Compound  Symmetry  Functional  Remark  ΔH_mix relative to InGa2As3 (I-4m2) and InAl2As3 (I-4m2) [meV atom⁻¹]
InAlGaAs3  C2221  HSE03  doubtful: it includes the strain energy of another functional's geometry  1.63